Simulation summary

Compound; Space group; Case; Theory; Remark; Result
α-quartz GeO2; P3121; Al on Ge's site next to Al on Ge's site, in its lowest form at each charge; HSE; "the supercell may bias an open shell's anisotropy; not checked against measurements"; "lowest principal value of the elastic dipole (positive if it expands the crystal) (charge -1, Fermi level at the valence band top) -0.2 eV; middle principal value of the elastic dipole (positive if it expands the crystal) (charge -1, Fermi level at the valence band top) 2.7 eV; highest principal value of the elastic dipole (positive if it expands the crystal) (charge -1, Fermi level at the valence band top) 4.2 eV"
bixbyite diindium trioxide; -; Zn–Zn complex (Zn(In)–Zn(In)), ground-state structure at each charge state q; HSE; not checked against measurements; "lowest principal value of the elastic dipole (positive if it expands the crystal) (charge 0) -11.8 eV; middle principal value of the elastic dipole (positive if it expands the crystal) (charge 0) -6.0 eV; highest principal value of the elastic dipole (positive if it expands the crystal) (charge 0) -1.0 eV"
4H-carborundum; #186; As–N complex (As(Si)–Nᵢ), ground-state structure at each charge state q; HSE; "the pair may not be bound; not checked against measurements"; "lowest principal value of the elastic dipole (positive if it expands the crystal) (charge +2, Fermi level at the valence band top) 9.1 eV; middle principal value of the elastic dipole (positive if it expands the crystal) (charge +2, Fermi level at the valence band top) 14.1 eV; highest principal value of the elastic dipole (positive if it expands the crystal) (charge +2, Fermi level at the valence band top) 32.1 eV"
wurtzite ZnO; P63mc; Ag on Zn's site, in its lowest form at each charge; HSEsol; not checked against measurements; "lowest principal value of the elastic dipole (positive if it expands the crystal) (charge -1, Fermi level at the valence band top) 6.3 eV; middle principal value of the elastic dipole (positive if it expands the crystal) (charge -1, Fermi level at the valence band top) 6.3 eV; highest principal value of the elastic dipole (positive if it expands the crystal) (charge -1, Fermi level at the valence band top) 7.2 eV"
C (carbon); #227; N–Sn complex (N(C)–Sn(C)), ground-state structure at each charge state q; HSE; -; "lowest principal value of the elastic dipole (positive if it expands the crystal) (charge 0) 38.6 eV; middle principal value of the elastic dipole (positive if it expands the crystal) (charge 0) 47.7 eV; highest principal value of the elastic dipole (positive if it expands the crystal) (charge 0) 69.4 eV"
monoclinic hafnium(IV) oxide; #14; Ca–Ta complex (Ca(Hf)–Ta(Hf)), ground-state structure at each charge state q; r²SCAN; not checked against measurements; "lowest principal value of the elastic dipole (positive if it expands the crystal) (charge -1, Fermi level at the valence band top) 2.3 eV; middle principal value of the elastic dipole (positive if it expands the crystal) (charge -1, Fermi level at the valence band top) 4.4 eV; highest principal value of the elastic dipole (positive if it expands the crystal) (charge -1, Fermi level at the valence band top) 9.5 eV"
HfZrO₄ (hafnium zirconate); #7; Sr–vacancy complex (Sr(Hf)–V(O)), ordered alloy, ground-state structure in each charge state; r²SCAN; "the supercell may bias an open shell's anisotropy; not checked against measurements"; "lowest principal value of the elastic dipole (positive if it expands the crystal) (charge -1, Fermi level at the valence band top) 10.0 eV; middle principal value of the elastic dipole (positive if it expands the crystal) (charge -1, Fermi level at the valence band top) 13.5 eV; highest principal value of the elastic dipole (positive if it expands the crystal) (charge -1, Fermi level at the valence band top) 16.3 eV"
elemental silicon-I; -; Al–Pt complex (Al(Si)–Pt(Si)), ground-state structure at each charge state q; DD-r2SCAN; -; "lowest principal value of the elastic dipole (positive if it expands the crystal) (charge +1, Fermi level at the valence band top) 0.6 eV; middle principal value of the elastic dipole (positive if it expands the crystal) (charge +1, Fermi level at the valence band top) 3.0 eV; highest principal value of the elastic dipole (positive if it expands the crystal) (charge +1, Fermi level at the valence band top) 3.0 eV"
cubic gallium monoarsenide; -; Zr incorporated on the Ga sublattice, ground-state structure at each charge state q; r²SCAN; -; "lowest principal value of the elastic dipole (positive if it expands the crystal) (charge 0) 5.6 eV; middle principal value of the elastic dipole (positive if it expands the crystal) (charge 0) 5.6 eV; highest principal value of the elastic dipole (positive if it expands the crystal) (charge 0) 8.0 eV"
zincblende zinc monosulfide; #216; Ag–Al complex (Ag(Zn)–Al(Zn)), ground-state structure at each charge state q; r²SCAN; not checked against measurements; "lowest principal value of the elastic dipole (positive if it expands the crystal) (charge +1, Fermi level at the valence band top) 1.9 eV; middle principal value of the elastic dipole (positive if it expands the crystal) (charge +1, Fermi level at the valence band top) 5.4 eV; highest principal value of the elastic dipole (positive if it expands the crystal) (charge +1, Fermi level at the valence band top) 5.9 eV"
α-quartz SiO2; P3221; C on Si's site next to interstitial Li, in its lowest form at each charge; DD-r2SCAN; not checked against measurements; "lowest principal value of the elastic dipole (positive if it expands the crystal) (charge +1, Fermi level at the valence band top) -10.3 eV; middle principal value of the elastic dipole (positive if it expands the crystal) (charge +1, Fermi level at the valence band top) -6.2 eV; highest principal value of the elastic dipole (positive if it expands the crystal) (charge +1, Fermi level at the valence band top) -3.1 eV"
c-boron nitride; -; S–S complex (S(N)–S(N)), ground-state structure at each charge state q; HSE; not checked against measurements; "lowest principal value of the elastic dipole (positive if it expands the crystal) (charge 0) 47.4 eV; middle principal value of the elastic dipole (positive if it expands the crystal) (charge 0) 55.1 eV; highest principal value of the elastic dipole (positive if it expands the crystal) (charge 0) 58.6 eV"
wurtzite aluminium nitride; #186; Ca–Ge complex (Ca(Al)–Ge(Al)), ground-state structure at each charge state q; HSE; "the pair may not be bound; not checked against measurements"; "lowest principal value of the elastic dipole (positive if it expands the crystal) (charge -2, Fermi level at the valence band top) 21.4 eV; middle principal value of the elastic dipole (positive if it expands the crystal) (charge -2, Fermi level at the valence band top) 32.9 eV; highest principal value of the elastic dipole (positive if it expands the crystal) (charge -2, Fermi level at the valence band top) 34.3 eV"
fluorite calcium difluoride; -; La–Na complex (La(Ca)–Na(Ca)), ground-state structure at each charge state q; HSE; not checked against measurements; "lowest principal value of the elastic dipole (positive if it expands the crystal) (charge 0) 5.5 eV; middle principal value of the elastic dipole (positive if it expands the crystal) (charge 0) 5.7 eV; highest principal value of the elastic dipole (positive if it expands the crystal) (charge 0) 6.1 eV"
zircon-type ZrSiO₄; -; Al–H complex (Al(Si)–Hᵢ), ground-state structure at each charge state q; HSE; not checked against measurements; "lowest principal value of the elastic dipole (positive if it expands the crystal) (charge 0) 3.7 eV; middle principal value of the elastic dipole (positive if it expands the crystal) (charge 0) 9.2 eV; highest principal value of the elastic dipole (positive if it expands the crystal) (charge 0) 12.8 eV"
hexagonal gallium mononitride; -; Ge–Zn complex (Ge(Ga)–Zn(Ga)), ground-state structure at each charge state q; HSE; not checked against measurements; "lowest principal value of the elastic dipole (positive if it expands the crystal) (charge 0) 0.2 eV; middle principal value of the elastic dipole (positive if it expands the crystal) (charge 0) 0.4 eV; highest principal value of the elastic dipole (positive if it expands the crystal) (charge 0) 0.9 eV"
zinc-blende AlAs; F-43m; Ge on Al's site next to a vacancy of Al, in the lowest form on its migration path; DD-r2SCAN; not checked against measurements; "lowest principal value of the elastic dipole (positive if it expands the crystal) (charge -2, Fermi level at the valence band top) -5.6 eV; middle principal value of the elastic dipole (positive if it expands the crystal) (charge -2, Fermi level at the valence band top) -5.3 eV; highest principal value of the elastic dipole (positive if it expands the crystal) (charge -2, Fermi level at the valence band top) -4.8 eV"
monoclinic gallium sesquioxide; -; Be–Fe complex (Be(Ga)–Fe(Ga)), ground-state structure at each charge state q; HSE; "the supercell may bias an open shell's anisotropy; not checked against measurements"; "lowest principal value of the elastic dipole (positive if it expands the crystal) (charge -1, Fermi level at the valence band top) -7.7 eV; middle principal value of the elastic dipole (positive if it expands the crystal) (charge -1, Fermi level at the valence band top) -6.9 eV; highest principal value of the elastic dipole (positive if it expands the crystal) (charge -1, Fermi level at the valence band top) -4.9 eV"
α-germanium; -; B–Sb complex (B(Ge)–Sb(Ge)), ground-state structure at each charge state q; HSE; -; "lowest principal value of the elastic dipole (positive if it expands the crystal) (charge 0) -5.7 eV; middle principal value of the elastic dipole (positive if it expands the crystal) (charge 0) -5.7 eV; highest principal value of the elastic dipole (positive if it expands the crystal) (charge 0) -4.5 eV"
rutile tin(IV) oxide; #136; Tc incorporated on the Sn sublattice, ground-state structure at each charge state q; DD-r2SCAN; "the supercell may bias an open shell's anisotropy; not checked against measurements"; "lowest principal value of the elastic dipole (positive if it expands the crystal) (charge 0) -3.6 eV; middle principal value of the elastic dipole (positive if it expands the crystal) (charge 0) -3.6 eV; highest principal value of the elastic dipole (positive if it expands the crystal) (charge 0) -3.2 eV"
monoclinic zirconium(IV) oxide; -; Cl–Si complex (Cl(O)–Si(Zr)), ground-state structure at each charge state q; r²SCAN; not checked against measurements; "lowest principal value of the elastic dipole (positive if it expands the crystal) (charge -1, Fermi level at the valence band top) 2.5 eV; middle principal value of the elastic dipole (positive if it expands the crystal) (charge -1, Fermi level at the valence band top) 6.7 eV; highest principal value of the elastic dipole (positive if it expands the crystal) (charge -1, Fermi level at the valence band top) 11.8 eV"
zinc-blende SiGe; F-43m; Au on Si's site, an ordered alloy, in its lowest form at each charge; HSE; "the spin is unsure; not checked against measurements"; "lowest principal value of the elastic dipole (positive if it expands the crystal) (charge +1, Fermi level at the valence band top) -1.7 eV; middle principal value of the elastic dipole (positive if it expands the crystal) (charge +1, Fermi level at the valence band top) -1.7 eV; highest principal value of the elastic dipole (positive if it expands the crystal) (charge +1, Fermi level at the valence band top) 11.9 eV"
MgO; Fm-3m; interstitial Pt, in the lowest form on its migration path; HSE; not checked against measurements; "lowest principal value of the elastic dipole (positive if it expands the crystal) (charge +2, Fermi level at the valence band top) 15.8 eV; middle principal value of the elastic dipole (positive if it expands the crystal) (charge +2, Fermi level at the valence band top) 43.4 eV; highest principal value of the elastic dipole (positive if it expands the crystal) (charge +2, Fermi level at the valence band top) 49.1 eV"
A-type lanthanum sesquioxide; -; N–Zr complex (N(O)–Zr(La)), ground-state structure at each charge state q; r²SCAN; "the supercell may bias an open shell's anisotropy; not checked against measurements"; "lowest principal value of the elastic dipole (positive if it expands the crystal) (charge +3, Fermi level at the valence band top) -1.1 eV; middle principal value of the elastic dipole (positive if it expands the crystal) (charge +3, Fermi level at the valence band top) 1.2 eV; highest principal value of the elastic dipole (positive if it expands the crystal) (charge +3, Fermi level at the valence band top) 5.6 eV"
α-Al2O3; R-3c; Ca on Al's site next to Ge on Al's site, in its lowest form at each charge; DD-r2SCAN; "the supercell may bias an open shell's anisotropy; not checked against measurements"; "lowest principal value of the elastic dipole (positive if it expands the crystal) (charge +2, Fermi level at the valence band top) 17.1 eV; middle principal value of the elastic dipole (positive if it expands the crystal) (charge +2, Fermi level at the valence band top) 23.5 eV; highest principal value of the elastic dipole (positive if it expands the crystal) (charge +2, Fermi level at the valence band top) 35.4 eV"
HfSiO4; I41/amd; P on Si's site next to P on Si's site, in its lowest form at each charge; HSE; "the pair may not be bound; not checked against measurements"; "lowest principal value of the elastic dipole (positive if it expands the crystal) (charge +2, Fermi level at the valence band top) -10.2 eV; middle principal value of the elastic dipole (positive if it expands the crystal) (charge +2, Fermi level at the valence band top) -2.4 eV; highest principal value of the elastic dipole (positive if it expands the crystal) (charge +2, Fermi level at the valence band top) -2.2 eV"
zinc-blende InP; F-43m; P on In's site next to S on P's site, in its lowest form at each charge; DD-r2SCAN; -; "lowest principal value of the elastic dipole (positive if it expands the crystal) (charge +1, Fermi level at the valence band top) -8.5 eV; middle principal value of the elastic dipole (positive if it expands the crystal) (charge +1, Fermi level at the valence band top) -8.5 eV; highest principal value of the elastic dipole (positive if it expands the crystal) (charge +1, Fermi level at the valence band top) 9.2 eV"
CuAu-I ordered InGaAs₂; #115; Zn–vacancy complex (Zn(Ga)–V(As)), ordered alloy, ground-state structure in each charge state; HSE; not checked against measurements; "lowest principal value of the elastic dipole (positive if it expands the crystal) (charge +2, Fermi level at the valence band top) 5.5 eV; middle principal value of the elastic dipole (positive if it expands the crystal) (charge +2, Fermi level at the valence band top) 8.9 eV; highest principal value of the elastic dipole (positive if it expands the crystal) (charge +2, Fermi level at the valence band top) 14.2 eV"
cubic Y2O3; Ia-3; Ge on Y's site next to N on O's site, in its lowest form at each charge; HSE; not checked against measurements; "lowest principal value of the elastic dipole (positive if it expands the crystal) (charge -2, Fermi level at the valence band top) 8.3 eV; middle principal value of the elastic dipole (positive if it expands the crystal) (charge -2, Fermi level at the valence band top) 9.2 eV; highest principal value of the elastic dipole (positive if it expands the crystal) (charge -2, Fermi level at the valence band top) 14.1 eV"
sinoite (disilicon dinitride oxide); -; Al–vacancy complex (Al(Si)–V(N)), ground-state structure at each charge state q; HSE; "the pair may not be bound; not checked against measurements"; "lowest principal value of the elastic dipole (positive if it expands the crystal) (charge -2, Fermi level at the valence band top) -1.7 eV; middle principal value of the elastic dipole (positive if it expands the crystal) (charge -2, Fermi level at the valence band top) 10.8 eV; highest principal value of the elastic dipole (positive if it expands the crystal) (charge -2, Fermi level at the valence band top) 19.1 eV"
cubic scandium sesquioxide; #206; N–Zr complex (N(O)–Zr(Sc)), ground-state structure at each charge state q; DD-r2SCAN; not checked against measurements; "lowest principal value of the elastic dipole (positive if it expands the crystal) (charge -2, Fermi level at the valence band top) 8.2 eV; middle principal value of the elastic dipole (positive if it expands the crystal) (charge -2, Fermi level at the valence band top) 11.6 eV; highest principal value of the elastic dipole (positive if it expands the crystal) (charge -2, Fermi level at the valence band top) 15.1 eV"
rhombohedral perovskite lanthanum aluminium oxide; -; Hf–vacancy complex (Hf(Al)–V(O)), ground-state structure at each charge state q; r²SCAN; "rough, as the host's stress is far from linear; the supercell may bias an open shell's anisotropy; not checked against measurements"; "lowest principal value of the elastic dipole (positive if it expands the crystal) (charge -1, Fermi level at the valence band top) 13.0 eV; middle principal value of the elastic dipole (positive if it expands the crystal) (charge -1, Fermi level at the valence band top) 16.9 eV; highest principal value of the elastic dipole (positive if it expands the crystal) (charge -1, Fermi level at the valence band top) 19.1 eV"